Calculated properties

[ωB97M-V/SMD//B3LYP-D4] the aqueous cleavage of the Hf-O bond of Hf(OH)3-OSi(OH)3 (a cluster model of a silicate of Hf) by HF with H3O⁺, 3 further explicit waters, etchant at 1 mol/L, its parts already together, a path on which the metal first binds the new group (remark: this method missed its lab check; the metal has fewer neighbors than in many solids, so may react far more easily than its film; the metal may hold too few waters; ωB97M-V's barriers on metals are below measured ones; forms with a further bridge, which can be much lower, were left out): Gibbs energy of activation at 25 °C taken as the largest increase from the reactants or any preceding minimum = 62.6 kJ mol⁻¹, log10 of the reaction rate per bond in 1/s from the Eyring equation at 25 °C with the preassociated etchant complex at 1 M = 1.8
[ωB97M-V/SMD//B3LYP-D4] the aqueous oxidation of the Si-H bond of SiHF2-H by HO2⁻, 3 further explicit waters, etchant at 1 mol/L, an alternative to the lowest path found, multistep oxidation (remark: this method missed its lab check; rough, as a constrained structure stands in for a saddle; probably too high, as this functional overestimates saddles with a long O-O bond): Gibbs energy of activation at 25 °C taken as the largest increase from the reactants or any preceding minimum = 82.2 kJ mol⁻¹
[LC-ωPBE-D3(BJ)/SMD//B3LYP-D4] cleavage of the Si–O bond of Si(OH)2F-OH by F⁻ in water, 3 additional explicit H₂O, etchant at 1 mol L⁻¹, associative reaction path (remark: this method missed its lab check): Gibbs energy of activation at 25 °C taken as the largest increase from the reactants or any preceding minimum = 83.5 kJ mol⁻¹, log₁₀(k_TST/s⁻¹) per bond (25 °C, [etchant] = 1 M) = -1.8
[PBE0-D3(BJ)/SMD//B3LYP-D4] the aqueous oxidation of the Ge-H bond of GeH(SiH3)(OH)-H (a cluster model of SiGe) by peracetic acid, 3 further explicit waters, etchant at 1 mol/L, one-step oxidation (remark: this method missed its lab check; B3LYP-D4 and ωB97M-V disagree, so the saddle may be misplaced; ωB97M-V's barriers for Ge and SiGe are far above those from measured etch rates): Gibbs energy of activation at 25 °C taken as the largest increase from the reactants or any preceding minimum = 92.4 kJ mol⁻¹, log₁₀(k_TST/s⁻¹) per bond (25 °C, [etchant] = 1 M) = -3.4
[r²SCAN-D4/SMD//B3LYP-D4] Ge-N bond-breaking reaction in wet etching of an oxidized germanium nitride surface (modeled as the cluster Ge(OH)3-NHGe(OH)3) by aqueous H3PO4, 3 additional explicit H₂O, etchant at 1 mol L⁻¹, associative reaction path (remark: this method missed its lab check): Gibbs energy of activation at 25 °C taken as the largest increase from the reactants or any preceding minimum = 20.0 kJ mol⁻¹, log₁₀(k_TST/s⁻¹) per bond (25 °C, [etchant] = 1 M) = 9.3
[PBE0-D3(BJ)/SMD//B3LYP-D4] Ge-Si bond oxidation in an aqueous medium with H2O2 as the oxidizing agent (SiGe represented by a GeH(SiH3)F-SiH3 cluster), explicit solvation by 3 extra H2O, etchant conc. 1 M, nonconcerted oxidation, alternate mechanism to the lowest found (remark: this method missed its lab check; ωB97M-V's barriers for Ge and SiGe are far above those from measured etch rates): Gibbs energy of activation at 25 °C taken as the largest increase from the reactants or any preceding minimum = 95.1 kJ mol⁻¹
[DLPNO-CCSD(T)/CBS//B3LYP-D4 plus ωB97M-V/SMD solvation] aqueous cleavage of the Si-N bond of Si(NH2)2-NH in the ring Si(NH2)2NH(SiH2NH) (a cluster model of silicon nitride) by water, 3 further explicit waters, in pure water, a second alternative to the lowest path found, associative path (remark: this method missed its lab check; ωB97M-V's Si-N barriers are far below those from measured etch rates): Gibbs energy of activation at 25 °C taken as the largest increase from the reactants or any preceding minimum = 81.8 kJ mol⁻¹
[PBE0-D3(BJ)/SMD//B3LYP-D4] the aqueous cleavage of the Si-N bond of Si(OSiH3)3-NHSiH3 (a cluster model of silicon oxynitride) by H3PO4, 3 further explicit waters, etchant at 1 mol/L, associative path (remark: this method missed its lab check; ωB97M-V's Si-N barriers are far below those from measured etch rates): Gibbs energy of activation at 25 °C taken as the largest increase from the reactants or any preceding minimum = 56.6 kJ mol⁻¹, log₁₀(k_TST/s⁻¹) per bond (25 °C, [etchant] = 1 M) = 2.9
[PBE0-D3(BJ)/SMD//B3LYP-D4] H3O⁺-assisted cleavage of the Si–N bond of SiF3-NHSi(OH)3 (a Si3N4 model cluster) by HF in water, reactants plus 3 explicit H2O, preformed etchant complex conc. 1 M, associative mechanism (remark: this method missed its lab check; ωB97M-V's Si-N barriers are far below those from measured etch rates): Gibbs energy of activation at 25 °C taken as the largest increase from the reactants or any preceding minimum = 38.7 kJ mol⁻¹, log10 of the reaction rate per bond in 1/s from the Eyring equation at 25 °C with the preassociated etchant complex at 1 M = 6.0
[PBE0-D3(BJ)/SMD//B3LYP-D4] Ge(OSiH3)(SiH3)2-SiH3 + OH⁻(aq) (Ge–Si cleavage, cluster model of SiGe under native oxide), 3 additional explicit H₂O, etchant at 1 mol L⁻¹, associative reaction path (remark: this method missed its lab check; rough, as its top isn't a saddle; ωB97M-V's barriers for Ge and SiGe are far above those from measured etch rates): Gibbs energy of activation at 25 °C taken as the largest increase from the reactants or any preceding minimum = 107.5 kJ mol⁻¹, log₁₀(k_TST/s⁻¹) per bond (25 °C, [etchant] = 1 M) = -6.0
[r²SCAN-D4/SMD//B3LYP-D4] wet-etch step in which H3PO4 in water breaks the Ti-O bond of the TiO2 cluster model Ti(OH)2F-OTi(OH)3, with 3 more explicit water molecules and 1 mol dm⁻³ etchant, entering group attaches to the metal first, not the most favourable route found (remark: this method missed its lab check; rough, as a constrained structure stands in for a saddle; the metal has fewer neighbors than in many solids, so may react far more easily than its film; the metal may hold too few waters; ωB97M-V's barriers on metals are below measured ones; forms with a further bridge, which can be much lower, were left out): Gibbs energy of activation at 25 °C taken as the largest increase from the reactants or any preceding minimum = 55.4 kJ mol⁻¹
[PBE0-D3(BJ)/SMD//B3LYP-D4] aqueous-phase Si–N bond cleavage by H2O, aided by ethylenediamine, in the SiN_x model cluster Si(NH2)3-N(SiH3)2, 3 additional explicit H₂O, etchant at 1 mol L⁻¹, associative reaction path (remark: this method missed its lab check; probably overstates the barrier, as another protonated group would leave first; ωB97M-V's Si-N barriers are far below those from measured etch rates): overall free-energy barrier ΔG‡ (25 °C, largest climb from the reactants or any earlier minimum, even an off-pathway one) = 79.9 kJ mol⁻¹, log₁₀(k_TST/s⁻¹) per bond (25 °C, [etchant] = 1 M) = -1.2
[ωB97M-V/SMD//B3LYP-D4] Si–O bond-breaking step in the wet etching of SiO2 (modeled by the Si(OSiH3)2(OH)-OSiH3 cluster) by aqueous HF with HCl, 3 additional explicit water molecules, 1 M preassociated etchant, alternative associative pathway, not the lowest path found (remark: this method missed its lab check; a structure keeps a stray imaginary mode): Gibbs energy of activation at 25 °C taken as the largest increase from the reactants or any preceding minimum = 63.3 kJ mol⁻¹
[r²SCAN-D4/SMD//B3LYP-D4] acid-assisted Ge–F hydrolysis of Ge(OH)3-F in water (acid: H3O⁺), 3 extra explicit H2O, [etchant] = 1 M, associative alternative to the lowest pathway found (remark: this method missed its lab check; probably too high, as the hydronium must stay beside the bond): Gibbs energy of activation at 25 °C taken as the largest increase from the reactants or any preceding minimum = 60.1 kJ mol⁻¹
[r²SCAN-D4/SMD//B3LYP-D4] Ge–Si bond cleavage in Ge(SiH3)(OH)2-SiH3 (SiGe cluster model) by OH⁻ and N(CH3)4⁺ in aqueous solution, reactants plus 3 explicit H2O, preformed etchant complex conc. 1 M, associative mechanism (remark: this method missed its lab check; ωB97M-V's barriers for Ge and SiGe are far above those from measured etch rates): Gibbs energy of activation at 25 °C taken as the largest increase from the reactants or any preceding minimum = 72.6 kJ mol⁻¹, log10 of the reaction rate per bond in 1/s from the Eyring equation at 25 °C with the preassociated etchant complex at 1 M = 0.1
[ωB97M-V/SMD//B3LYP-D4] aqueous cleavage of the Si-O bond of Si(OH)3-OPO(OH)2 (a cluster model of phosphosilicate glass) by F⁻, 3 additional explicit H₂O, etchant at 1 mol L⁻¹, associative reaction path (remark: this method missed its lab check): Gibbs energy of activation at 25 °C taken as the largest increase from the reactants or any preceding minimum = 28.4 kJ mol⁻¹, log₁₀(k_TST/s⁻¹) per bond (25 °C, [etchant] = 1 M) = 7.8
[DLPNO-CCSD(T)/CBS//B3LYP-D4 plus ωB97M-V/SMD solvation] HF2⁻-induced Si–O bond scission in Si(CH3)(OH)2–OSiH3 (low-k OSG cluster model) in aqueous solution, 3 additional explicit H₂O, etchant at 1 mol L⁻¹, associative reaction path (remark: this method missed its lab check): Gibbs energy of activation at 25 °C taken as the largest increase from the reactants or any preceding minimum = 67.1 kJ mol⁻¹, log₁₀(k_TST/s⁻¹) per bond (25 °C, [etchant] = 1 M) = 1.0
[ωB97M-V/C-PCM//B3LYP-D4] the aqueous cleavage of the Si-Si bond of Si(OH)F-Si on an edge of a ten-atom cage cut from silicon and capped with H, as on a (100) face (a cluster model of silicon) by water, 3 further explicit waters, in pure water, direct path with no adduct (remark: this method missed its lab check): Gibbs energy of activation at 25 °C taken as the largest increase from the reactants or any preceding minimum = 86.9 kJ mol⁻¹, log10 of the Eyring rate constant per bond (s⁻¹) in pure water at 25 °C = -2.4
[r²SCAN-D4/SMD//B3LYP-D4] F⁻-induced rupture of the Si–Si bond in the model SiGe cluster Si(GeH3)2(OH)-SiH3 in water, 3 additional explicit H₂O, etchant at 1 mol L⁻¹, associative reaction path (remark: this method missed its lab check): Gibbs energy of activation at 25 °C taken as the largest increase from the reactants or any preceding minimum = 71.8 kJ mol⁻¹, log₁₀(k_TST/s⁻¹) per bond (25 °C, [etchant] = 1 M) = 0.2
[LC-ωPBE-D3(BJ)/SMD//B3LYP-D4] aqueous cleavage of the Sn-O bond of Sn(OH)3-OGa(OH)2(H2O) (a cluster model of an oxide of In, Ga, Zn or Sn, such as IGZO or ITO) by H3PO4, 3 further explicit waters, etchant at 1 mol/L, a second alternative to the lowest path found, a path on which the metal first binds the new group (remark: this method missed its lab check; the metal has fewer neighbors than in many solids, so may react far more easily than its film; the metal may hold too few waters; ωB97M-V's barriers on metals are below measured ones; forms with a further bridge, which can be much lower, were left out): Gibbs energy of activation at 25 °C taken as the largest increase from the reactants or any preceding minimum = 54.6 kJ mol⁻¹
[LC-ωPBE-D3(BJ)/SMD//B3LYP-D4] hydrolysis of the Si–Ge bond in the SiGe cluster model Si(GeH3)2F-GeH3 by H2O in aqueous solution, 3 additional explicit water molecules, pure water, associative mechanism (remark: this method missed its lab check; ωB97M-V's barriers for Ge and SiGe are far above those from measured etch rates): Gibbs energy of activation at 25 °C taken as the largest increase from the reactants or any preceding minimum = 97.8 kJ mol⁻¹, log10 of the Eyring rate constant per bond (s⁻¹) in pure water at 25 °C = -4.3
[ωB97M-V/SMD//B3LYP-D4] the aqueous cleavage of the Si-O bond of Si(OH)3-OH by HF with H3O⁺, 3 further explicit waters, etchant at 1 mol/L, its parts already together, associative path (remark: this method missed its lab check): Gibbs energy of activation at 25 °C taken as the largest increase from the reactants or any preceding minimum = 59.3 kJ mol⁻¹, log10 of the reaction rate per bond in 1/s from the Eyring equation at 25 °C with the preassociated etchant complex at 1 M = 2.4
[PBE0-D3(BJ)/SMD//B3LYP-D4] aqueous reaction SiF2NH(SiH2NH)2 (ring cluster model of silicon nitride) + OH⁻ with Si–N cleavage at SiF2-NH, 3 additional explicit H₂O, etchant at 1 mol L⁻¹, associative reaction path (remark: this method missed its lab check; ωB97M-V's Si-N barriers are far below those from measured etch rates): Gibbs energy of activation at 25 °C taken as the largest increase from the reactants or any preceding minimum = 59.0 kJ mol⁻¹, log₁₀(k_TST/s⁻¹) per bond (25 °C, [etchant] = 1 M) = 2.5
[ωB97M-V/SMD//B3LYP-D4] the aqueous cleavage of the Si-N bond of Si(NHSiH3)(NH2)2-NHSiH3 (a cluster model of silicon nitride) by acid hydrolysis with H3O⁺, 3 further explicit waters, etchant at 1 mol/L, an alternative to the lowest path found, associative path (remark: this method missed its lab check; ωB97M-V's Si-N barriers are far below those from measured etch rates): Gibbs energy of activation at 25 °C taken as the largest increase from the reactants or any preceding minimum = 79.0 kJ mol⁻¹
[PBE0-D3(BJ)/SMD//B3LYP-D4] the aqueous oxidation of the Ge-Si bond of GeH3-SiH3 (a cluster model of SiGe) by peracetic acid, 3 further explicit waters, etchant at 1 mol/L, one-step oxidation (remark: this method missed its lab check; ωB97M-V's barriers for Ge and SiGe are far above those from measured etch rates): Gibbs energy of activation at 25 °C taken as the largest increase from the reactants or any preceding minimum = 100.3 kJ mol⁻¹, log₁₀(k_TST/s⁻¹) per bond (25 °C, [etchant] = 1 M) = -4.8
[PBE0-D3(BJ)/SMD//B3LYP-D4] the aqueous oxidation of the Si-Si bond of SiH(SiH3)2-SiH3 (a cluster model of silicon) by ClO⁻, 3 further explicit waters, etchant at 1 mol/L, one-step oxidation (remark: this method missed its lab check): Gibbs energy of activation at 25 °C taken as the largest increase from the reactants or any preceding minimum = 52.1 kJ mol⁻¹, log₁₀(k_TST/s⁻¹) per bond (25 °C, [etchant] = 1 M) = 3.7
[ωB97M-V/C-PCM//B3LYP-D4] aq. HO2⁻ oxidation of GeH(SiH3)2-SiH3 (Ge-Si bond, cluster model for SiGe), explicit solvation by 3 extra H2O, etchant conc. 1 M, nonconcerted oxidation, alternate mechanism to the lowest found (remark: this method missed its lab check; ωB97M-V's barriers for Ge and SiGe are far above those from measured etch rates): Gibbs energy of activation at 25 °C taken as the largest increase from the reactants or any preceding minimum = 43.5 kJ mol⁻¹
[LC-ωPBE-D3(BJ)/SMD//B3LYP-D4] the aqueous cleavage of the Si-C bond of Si(OH)3-CH2SiH3 (a cluster model of SiC or SiCO) by OH⁻, 4 further explicit waters, etchant at 1 mol/L, associative path (remark: this method missed its lab check; B3LYP-D4 and ωB97M-V disagree, so the saddle may be misplaced): Gibbs energy of activation at 25 °C taken as the largest increase from the reactants or any preceding minimum = 118.3 kJ mol⁻¹, log₁₀(k_TST/s⁻¹) per bond (25 °C, [etchant] = 1 M) = -7.9
[LC-ωPBE-D3(BJ)/SMD//B3LYP-D4] HF2⁻ attack on a Ge(OH)2F-SiH3 cluster representing SiGe with Ge–Si bond rupture in aqueous medium, 3 additional explicit H₂O, etchant at 1 mol L⁻¹, associative reaction path (remark: this method missed its lab check; B3LYP-D4 and ωB97M-V disagree, so the saddle may be misplaced; ωB97M-V's barriers for Ge and SiGe are far above those from measured etch rates): Gibbs energy of activation at 25 °C taken as the largest increase from the reactants or any preceding minimum = 173.9 kJ mol⁻¹, log₁₀(k_TST/s⁻¹) per bond (25 °C, [etchant] = 1 M) = -17.7
[r²SCAN-D4/SMD//B3LYP-D4] the aqueous cleavage of the Si-Cl bond of SiCl3-Cl by F⁻, 3 further explicit waters, etchant at 1 mol/L, associative path (remark: this method missed its lab check; rough, as its top isn't a saddle): Gibbs energy of activation at 25 °C taken as the largest increase from the reactants or any preceding minimum = 39.7 kJ mol⁻¹, log₁₀(k_TST/s⁻¹) per bond (25 °C, [etchant] = 1 M) = 5.8
[PBE0-D3(BJ)/SMD//B3LYP-D4] aqueous cleavage of the Si-N bond of Si(NHSiH3)2F-NHSiH3 (a cluster model of silicon nitride) by NH2OH (by its O), 3 additional explicit H₂O, etchant at 1 mol L⁻¹, associative reaction path (remark: this method missed its lab check; ωB97M-V's Si-N barriers are far below those from measured etch rates): Gibbs energy of activation at 25 °C taken as the largest increase from the reactants or any preceding minimum = 64.1 kJ mol⁻¹, log₁₀(k_TST/s⁻¹) per bond (25 °C, [etchant] = 1 M) = 1.6
[ωB97M-V/SMD//B3LYP-D4] wet-etch step in which HF and H3O⁺ in water jointly break the Si-N bond of the SiCN cluster model Si(OH)3-N(CH3)2, reactants plus 3 explicit H2O, preformed etchant complex conc. 1 M, associative mechanism (remark: this method missed its lab check; ωB97M-V's Si-N barriers are far below those from measured etch rates): Gibbs energy of activation at 25 °C taken as the largest increase from the reactants or any preceding minimum = 32.5 kJ mol⁻¹, log10 of the reaction rate per bond in 1/s from the Eyring equation at 25 °C with the preassociated etchant complex at 1 M = 7.1